Formula  Space group  System  Functional  Remark  Result
amorphous InGaZnO4  -  O atom (bonded to 2 In and 2 Zn; 3.82 Å from the defect) at interstitial H (charge +1; as a hydroxyl; nearest metals Zn at 2.4 Å, Zn at 2.5 Å, Zn at 2.6 Å, In at 2.7 Å and Zn at 2.9 Å)  DFT-r2SCAN  not checked against measurements; a learned potential made the glass; includes a lasting rearrangement of the glass; without the cell's charged background, about 0.2 eV higher per unit of positive charge; with the core hole its sign may differ  initial-state contribution to the O 1s binding energy shift from the average over O atoms in the defect-free film -0.29 eV; defect-induced initial-state shift in the O 1s binding energy of the same atom -0.44 eV
first intermediate in the aqueous cleavage of the Si-O bond of Si(OH)3-OH by HF with H3PO4  -  3 further explicit waters, etchant at 1 mol/L, its parts already together, associative path; at this point: adduct  B3LYP-D4/C-PCM  -  Si–O(leaving group) distance 1.687 Å; internuclear separation R(Si–F) of the new bond 1.739 Å; angle between the newly bound group and the leaving group at the reaction center 90 deg
interstitial F in a stack of orthorhombic Hf0.5Zr0.5O2 between TiN(111) electrodes  -  interface 1, 1.1 Å from the electrode's surface plane, 6.3×10¹³ /cm²  LAK  one site in one model  Bader electron transfer from the defect to the electrode -0.34; Bader effective charge of the F atom (negative = electrons gained) -0.85 e
P42/nmc-phase ZrO2 whose cation sites are 3.12% Zn and whose O sites are 1.56% vacant, the vacancies compensating the dopant  -  epitaxially strained to the (111) plane of the polar phase at 0% biaxial strain, in its own lowest-energy orientation, single Zr31ZnO63 SQS  r2SCAN+rVV10  -  V per cation 33.62 Å3; average biaxial film stress σf (compressive negative) 0.5 GPa
amorphous indium gallium oxide with an atomic In:Ga ratio of 1:1  -  metal with the most spin at an O vacancy (charge +1)  HSE06 on r2SCAN geometries  not checked against measurements; a learned potential made the glass; this method's Ga and In couplings were 30 to 70% too small in two measured radicals; the isotropic part lacks core polarization; such forms are almost never the stable ones; some sites may ionize in a larger cell; some sites aren't minima in HSE06  isotropic ⁶⁹Ga hyperfine coupling (mean over 14 sites where that is Ga) 1783 MHz; isotropic ⁶⁹Ga hyperfine coupling (lowest of 14 sites where that is Ga) 686 MHz; isotropic ⁶⁹Ga hyperfine coupling (highest of 14 sites where that is Ga) 3635 MHz; scatter (1σ) of the isotropic ⁶⁹Ga hyperfine coupling (over 14 sites where that is Ga) 825 MHz; isotropic ⁶⁹Ga hyperfine coupling (mean over the 11 sites where it's bonded to 3 O) 1882 MHz; isotropic ⁶⁹Ga hyperfine coupling (mean over the 3 sites where it's bonded to 4 O) 1421 MHz
bare W(110)  -  reaction Mo(CO)6 → Mo(CO)5* + CO* at a full inhibitor layer of 1,3-dimethylimidazol-2-ylidene (bound by IMe → C5H7N2* + ½ H2; 3.4 per nm²), 1.48 nm² cell  r2SCAN+rVV10  other bonds change too  Mo–C distance between the reacting atoms in the transition state 2.18 Å; Mo–W distance between the reacting atoms in the transition state 4.46 Å; C–W distance between the reacting atoms in the transition state 3.08 Å
the aqueous cleavage of the Si-N bond of Si(NH2)2F-N(SiH3)2 (a cluster model of silicon nitride) by H3PO4  -  3 further explicit waters, etchant at 1 mol/L, associative path  r2SCAN-D4/SMD//B3LYP-D4  this method missed its lab check; the change with temperature is unreliable; probably overstates the barrier, as another protonated group would leave first; ωB97M-V's Si-N barriers are far below those from measured etch rates  log10 of the Eyring rate constant per bond (s⁻¹) at 80 °C and 1 M etchant 7.7; log10 of the Eyring rate constant per bond (s⁻¹) at 160 °C and 1 M etchant 6.9
ligand-exchange intermediate for SnCl2(g) + BH3(g) → SnHCl(g) + BH2Cl(g)  -  singlet state, after bond formation but before bond cleavage  r2SCAN-D4//ωB97X-D3(BJ)  not checked against measurements  enthalpy at 298 K with respect to the infinitely separated reactants -89.4 kJ/mol
neutral Be atom interacting with a neutral Ir atom in vacuum  -  lowest-energy electronic solution found, interaction potential in units of the bare nucleus–nucleus Coulomb energy  scalar-relativistic r2SCAN  not checked against measurements; lacks spin-orbit coupling, which matters here  ratio of the interatomic potential to the unscreened nuclear Coulomb repulsion at 0.7 Å 0.0251; ratio of the interatomic potential to the unscreened nuclear Coulomb repulsion at 0.8 Å 0.0170; ratio of the interatomic potential to the unscreened nuclear Coulomb repulsion at 0.9 Å 0.0114; ratio of the interatomic potential to the unscreened nuclear Coulomb repulsion at 1 Å 0.00762; ratio of the interatomic potential to the unscreened nuclear Coulomb repulsion at 1.1 Å 0.00502; ratio of the interatomic potential to the unscreened nuclear Coulomb repulsion at 1.2 Å 0.00323
Te adatom defect in free-standing monolayer MoS2 (2H phase)  -  -  r2SCAN+rVV10  not checked against measurements  binding energy of the free neutral atom to the sheet (positive if bound) 1.04 eV
dissociation of adsorbed H2 into 2 H adatoms on the Si-terminated NiSi2(111) surface  -  -  rev-vdW-DF2  this method missed its lab check  forward barrier Ea,fwd, referenced to the adsorbed reactant 0.80 eV; transition-state energy referenced to the vapor-phase reactant 0.75 eV
amorphous phase of In-Ga-Zn-O with 2:1:2 cation stoichiometry  -  O atom (of a hydroxyl; neighbours Zn at 2.01 Å (which has 5 O), In at 2.25 Å (4 O); H at 0.981 Å; 0.98 Å from the defect) at interstitial H (charge -1; as a hydroxyl; nearest metals Zn at 2.4 Å, Zn at 2.4 Å, Zn at 2.6 Å, In at 2.9 Å and In at 3.0 Å)  LAK on r2SCAN geometries  such values missed their lab check; a learned potential made the glass; it may ionize in a larger cell; metals trap two of the electrons, and in HSE06 such forms are almost never as stable as charge +1; includes a lasting rearrangement of the glass; the sign means little, as η is near 1  electric quadrupole coupling constant C_Q of the O-17 nucleus -5.97 MHz; asymmetry parameter η of the electric field gradient tensor 0.85
alpha-quartz SiO2  -  F_O-Ge_Si associate, charge 0, spin 1/2, about C1 symmetry, nucleus: F with 1 Si at 1.58 Å, part of the defect, 2.93 Å from the atom with the most spin  PBEsol on HSE06 geometries  -  atomic spin population (Voronoi partitioning) 0.001 electrons
Ru(cyclo-C(CH2CH2)CHCHCHCH)* → Ru* + cyclo-C(CH2CH2)CHCHCHCH* on Ru(10-11)  -  -  harmonic transition-state theory on RPBE//rev-vdW-DF2  DFT didn't follow the whole path  log10(k1/s⁻¹), forward step, T = 200 °C -8.7; log10(k1/s⁻¹), forward step, T = 300 °C -5.1; log10(k1/s⁻¹), forward step, T = 400 °C -2.5; log₁₀(k_−1/s⁻¹), reverse step, per site with θ = 1 for each reacting adsorbate, T = 300 °C -2.0
gas-phase reaction e + Ag(NH3) → NH3⁺ + Ag + 2e  -  -  CCSD(T)//ωB97X-D3(BJ)  not checked against measurements  minimum energy thermochemically required for the reaction at 0 K 10.37 eV
aqueous cleavage of the Si-N bond of Si(OH)3-N(SiH3)2 (a cluster model of silicon nitride) by water (helped by NH4⁺)  -  3 additional explicit H₂O, etchant at 1 mol L⁻¹, associative reaction path  ωB97M-V/SMD//B3LYP-D4  this method missed its lab check; ωB97M-V's Si-N barriers are far below those from measured etch rates  gas-phase electronic contribution to the activation free energy at 25 °C -18.9 kJ/mol; solvation part of ΔG_act (continuum model, T = 25 °C) 52.1 kJ/mol; ZPE correction to the activation free energy at 25 °C 4.6 kJ/mol; thermal enthalpy component of the free energy barrier at 25 °C -5.4 kJ/mol; entropy term (-TΔS) of the free energy barrier at 25 °C 66.7 kJ/mol
anatase TiO2 (101) (bulk I41/amd, free-standing slab, 4 cation layers)  -  2×1 slab, +2 O (as peroxide) per surface per 39 Å² cell  one-shot HSE06 on r2SCAN+rVV10 orbitals and geometries  not checked against measurements; one-shot gaps come out too wide in this compound; the k-mesh can miss a band edge  electron affinity averaged over both surfaces 3.98 eV; calculated bandgap energy (counting any surface states) 4.13 eV
an isolated pair of neutral Ga and Mo atoms  -  lowest electronic state found  scalar-relativistic r2SCAN  -  E(next) − E(lowest) for the electron configurations found at R = 0.4 Å 0.47 eV; E(next) − E(lowest) for the electron configurations found at R = 0.45 Å 0.82 eV; E(next) − E(lowest) for the electron configurations found at R = 0.6 Å 0.85 eV; E(next) − E(lowest) for the electron configurations found at R = 0.7 Å 0.41 eV; E(next) − E(lowest) for the electron configurations found at R = 0.8 Å 0.26 eV; E(next) − E(lowest) for the electron configurations found at R = 0.9 Å 0.17 eV
diamond cubic Si  Fd-3m, no. 227  As_i, 1×10²⁰ cm⁻³ of defects in the +1 charge state, neglecting phonon-carrier scattering  r2SCAN + T-matrix and Boltzmann transport  this method missed its lab check on dopants that give free carriers  lattice thermal conductivity at 300 K with defect scattering from force-constant changes only (defect mass neglected) 71.7 W m-1 K-1
2H-WSe2  P63/mmc  Cr on W's site  DD-RSH-CAM  this method missed its lab check on levels  ZPL (h⁺ capture at q = -1) 0.87 eV; Franck-Condon shift dFC for capture of a hole by a center of charge -1 0.09 eV; mean phonon energy of the q → q + 1 hole-capture transition with q = -1 19 meV; HR factor S, lower limit (h⁺ capture, charge state -1) 4.9; classical barrier for nonradiative hole capture in charge state -1 1.71 eV; PL peak position for radiative hole capture by the -1 charge state 0.78 eV
wurtzite InN  P6_3mc, no. 186  Cu_i  r2SCAN with HSE06 band edges  a lower state may be missing; this method missed its lab check  highest stable charge q 1 e; lowest stable charge state q 0.00 e
TiN (100) surface, bare before adsorption, with 1.4 × 10¹⁴ Cl atoms/cm² adsorbed  -  reaction 1/2 Cl2(g) → Cl(surface), 0.71 nm² surface cell  rev-vdW-DF2//r2SCAN+rVV10  not checked against measurements  mean energy of reaction for building up this coverage from zero -2.51 eV
antipolar orthorhombic (Pbca) Hf0.5Zr0.5O2 with Al on 12.5% of the cation sites, Si on 6.25% of the cation sites and compensating vacancies on 3.12% of the O sites  -  stress-free, one quasi-random Hf13Zr13Al4Si2O62 cell  r2SCAN+rVV10  -  mean net Bader charge of Al 2.59 e; mean net Bader charge of Hf 2.73 e; mean net Bader charge of Zr 2.68 e; mean net Bader charge of Si 3.31 e; mean net Bader charge of O -1.41 e
aqueous [Co(HO2)2(H2O)3] complex  -  trigonal bipyramidal, quartet, ligand bound by 2 O, protonated at O ×2; ligand, in any protonation state: peroxide  ωB97M-V/SMD//B3LYP-D4 with no outer waters  -  Co–O(ligand) Wiberg bond index 0.35; lowest Wiberg index between cobalt and an aqua ligand 0.13; Co–H₂O Wiberg bond order (highest value) 0.17